Calculated properties

At the revPBE level, Pt [Fm-3m] shows a bulk modulus of 239 GPa. In experiments on Pt (Fm-3m), the bulk modulus is 278.3 GPa (300 K).
According to PET-OMat-S (machine-learned potential), the (11-20) surface of InGaN2 [P3m1] (5.0 Å film) has a surface energy of 1.32 J/m2.
At the SevenNet-l3i5 (machine-learned potential) level, a (11-20)-oriented surface of rhombohedral silver chromium diselenide [R3m, #160] (3.8 Å thin film) shows a surface energy of 0.34 J/m2.
According to GGA-PBE, monoclinic Fe3Ni2 [C2/m, #12] has a density of states within about 0.2 eV of the Fermi level of 0.835 states/eV per atom, a spin polarisation near the Fermi level of -50.14 % and a largest spin moment on one atom of 2.621 μB. Experiment gives Fe0.6Ni0.4 (alloy, Fm-3m) an ordered moment of 2.44 μB (polycrystal, for Fe, 298 K, disordered, neutron scattering).
At the MACE-MPA-0 (machine-learned potential) level, the (0001) surface of Ru3Ga [P63/mmc] (6.5 Å film) shows a surface energy of 2.02 J/m2.
According to PBE+D3(BJ), monoclinic SnSiO4 [P2_1, #4] (remark: doubtful: it includes the strain energy of another functional's geometry) has a formation energy of -2.00 eV/atom.
According to GGA-PBEsol, a neutral vacant indium site (Va_In) in cubic In4Sb3As [P-43m, #215] (32-site supercell, all Δμ = 0 relative to the elemental phases) has a formation energy of 2.39 eV.
At the GGA-PBEsol level, monoclinic HfZrCoNi3Si4 [P2, #3] shows a net magnetic moment of 0.08 μB/atom.